Computed values

At the DFT-r2SCAN level, Co2Rh4Be3Al2 (space group I4/mmm) shows a formation energy of -0.69 eV per atom. At the DFT-r2SCAN level, MgAlGeN3 (space group I-42d) shows a formation energy of -0.98 eV per atom. According to DFT-r2SCAN, TiNi<sub>5</sub>Ge (space group Immm) has a formation energy of -0.36 eV per atom. According to r²SCAN+U, Cs<sub>4</sub>BiCu<sub>6</sub>SbF<sub>22</sub> (space group Cm) has a formation energy of -2.33 eV per atom.